transition-state theory on optB88-vdW//r²SCAN+rVV10 (no better than guessing on published processes) run on pair of bare Pt(111) and, as its reference, amorphous SiO₂ with 4.1 OH/nm², initial uptake of (1-ethyl-1,4-cyclohexadiene)(ethylbenzene)ruthenium with no inhibitor, gas-phase precursor at a pressure of 10 Pa (remark: r2SCAN+rVV10 missed its lab check on sticking probabilities; first steps on ideal surfaces, not a film's selectivity; one patch of a glass that a learned potential made; the limits are for a further step that takes 1 s or no time; the reference surface relaxed to a lower form; the slab has a lower form; this approach missed its lab check on selectivity; uptake on Pt(111) may be too high; uptake on SiO2 is rough) finished: lower limit of log10 of the uptake rate on Pt(111) over that on SiO2 (250 °C) = 0.0, lower limit of log10 of the uptake rate on Pt(111) over that on SiO2 (350 °C) = 0.0, upper limit of log10 of the uptake rate on Pt(111) over that on SiO2 (250 °C) = 4.6, upper limit of log10 of the uptake rate on Pt(111) over that on SiO2 (350 °C) = 5.8